Simulation summary

1. tetragonal MoGe₂, ε_[100] = -3.6%, uniaxial: LDA density of states N(E) averaged over approximately EF ± 0.2 eV 0.280 states/eV per atom, Fermi velocity averaged over the Fermi surface 4.269 10⁵ m/s, E(ε) − E(0) 18.09 meV/atom, uniaxial stress (tension positive) -11.06 GPa
2. BiSrS₂Cl (C2/m, monoclinic): r2SCAN+D4 mean high-frequency relative permittivity 5.034, isotropically averaged refractive index n(λ → ∞) 2.244
3. In₃AlZn₂Ti₆ (I4mm, tetragonal): LDA (remark: doubtful: it includes the strain energy of another functional's geometry) formation enthalpy -0.24 eV atom⁻¹
4. Ga3AlN2P2 (Cm), +1.5% uniaxial strain along [010]: PET-OMat-S+D3(BJ) (machine-learned potential) (remark: without LO-TO splitting) maximum zone-center phonon frequency (no LO-TO splitting) 566 cm^-1
5. BiTl₂CsF₆ (R3, rhombohedral): PBEsol low-frequency dielectric constant 12.3
6. GaAgGeO₄ (I-4, tetragonal): PBEsol C33 80.22 GPa, C44 25.94 GPa, polycrystalline Poisson's ratio ν (Hill average) 0.369, longitudinal wave velocity of the polycrystalline aggregate 4.458 km s⁻¹, shear sound speed (polycrystalline) 2.034 km s⁻¹, Debye characteristic temperature from elastic data 279.1 K
7. Au₂CaGeS₄ (I222, orthorhombic): LDA (remark: doubtful: it relaxed to a cell whose proportions differ from the given one's by over 8%) conduction-band effective mass 0.26 m_0
8. Cd₃ZnTe₄ (P3m1, trigonal): LDA (remark: without LO-TO splitting) maximum zone-center phonon frequency (no LO-TO splitting) 194 cm^-1
9. CsH2I (Pmmn), +1.6% biaxial strain in the (001) plane: r2SCAN E(ε) − E(0) 0.793 meV/atom, average in-plane stress (tensile positive) 0.241 GPa
10. AlCdLiS₃ (Cm, monoclinic): PBEsol atomic volume 21.1 Å³/atom
11. NbTaSSe₃ (P3m1, trigonal): HSE06+D3(BJ) C33 83.73 GPa, C44 10.76 GPa, polycrystalline Poisson's ratio ν (Hill average) 0.284
12. In₂YKI₃Cl₃ (P1, triclinic): r2SCAN (remark: doubtful: the cell and its end members may not have kept one structure) energy of mixing ΔE_mix (reference states: KYIn₂Cl₆ and KYIn₂I₆, both in space group R3) -5.064 meV/atom